Calculated properties

r²SCAN + spin-orbit coupling gives n-type conduction in Ca4Bi2Te [I-42d] (remark: The undoped crystal's own electrons and holes change the coefficient by 10 μV/K or more up to 10¹⁹ per cm³ at 900 K, and the second set's often at heavier doping and lower temperature too. Those values hang on the gap, and on giving electrons and holes the same relaxation time. r2SCAN usually makes a gap too narrow. HSE06 gives these bands a gap of 1.19 eV) a peak τ-scaled power factor σS²/τ at room temperature of 22 ×10¹⁰ W/(m K² s), a peak τ-scaled power factor σS²/τ at 600 K of 38 ×10¹⁰ W/(m K² s) and a peak τ-scaled power factor σS²/τ at 900 K of 45 ×10¹⁰ W/(m K² s).

r²SCAN + spin-orbit coupling predicts that holes in Sr3WO6 [P21/c] (remark: The holes are so heavy that they may hop rather than move in bands, which the calculation assumes) has a peak τ-scaled power factor σS²/τ at room temperature of 15 ×10¹⁰ W/(m K² s), a peak τ-scaled power factor σS²/τ at 600 K of 16 ×10¹⁰ W/(m K² s) and a peak τ-scaled power factor σS²/τ at 900 K of 16 ×10¹⁰ W/(m K² s).

r²SCAN + spin-orbit coupling gives valence-band holes in ordered Cd0.75Zn0.25Se [P-43m] a maximum S²σ/τ at 600 K for abs(S) ≥ 100 μV/K of 27 ×10¹⁰ W/(m K² s).

r²SCAN + spin-orbit coupling predicts that n-type conduction in ordered Mg0.25Hg0.75Te [P-43m] (remark: The undoped crystal's own electrons and holes change the coefficient by 10 μV/K or more up to 10¹⁸ per cm³ at 600 K and up to 10¹⁸ at 900 K, and the second set's often at heavier doping and lower temperature too. Those values hang on the gap, and on giving electrons and holes the same relaxation time. r2SCAN usually makes a gap too narrow. HSE06 gives these bands a gap of 0.48 eV) has a maximum S²σ/τ at 600 K for abs(S) ≥ 100 μV/K of 1.8 ×10¹⁰ W/(m K² s) and a maximum S²σ/τ at 900 K for abs(S) ≥ 100 μV/K of 3.9 ×10¹⁰ W/(m K² s).

r²SCAN + spin-orbit coupling gives valence-band holes in half-Heusler ThNiSn (remark: The undoped crystal's own electrons and holes change the coefficient by 10 μV/K or more up to 10¹⁹ per cm³ at 300 K, up to 10²⁰ at 600 K and up to 10²⁰ at 900 K, and the second set's often at heavier doping and lower temperature too. Those values, of which some even have their sign reversed, hang on the gap, and on giving electrons and holes the same relaxation time. HSE06 gives these bands a gap of 0.20 eV) a peak τ-scaled power factor σS²/τ at room temperature of 17 ×10¹⁰ W/(m K² s), a peak τ-scaled power factor σS²/τ at 600 K of 41 ×10¹⁰ W/(m K² s) and a peak τ-scaled power factor σS²/τ at 900 K of 56 ×10¹⁰ W/(m K² s).

HSE06 + spin-orbit coupling gives valence-band holes in AgC6F5 [Cmcm] a peak τ-scaled power factor σS²/τ at room temperature of 7.3 ×10¹⁰ W/(m K² s), a peak τ-scaled power factor σS²/τ at 600 K of 16 ×10¹⁰ W/(m K² s) and a peak τ-scaled power factor σS²/τ at 900 K of 21 ×10¹⁰ W/(m K² s).

HSE06 + spin-orbit coupling gives n-type conduction in beta-In2S3 a peak τ-scaled power factor σS²/τ at room temperature of 1.7 ×10¹⁰ W/(m K² s), a peak τ-scaled power factor σS²/τ at 600 K of 4.7 ×10¹⁰ W/(m K² s) and a peak τ-scaled power factor σS²/τ at 900 K of 8.3 ×10¹⁰ W/(m K² s).

HSE06 + spin-orbit coupling gives n-type conduction in mullite-type Bi2Al4O9 a peak τ-scaled power factor σS²/τ at room temperature of 3.6 ×10¹⁰ W/(m K² s), a peak τ-scaled power factor σS²/τ at 600 K of 10 ×10¹⁰ W/(m K² s) and a peak τ-scaled power factor σS²/τ at 900 K of 19 ×10¹⁰ W/(m K² s).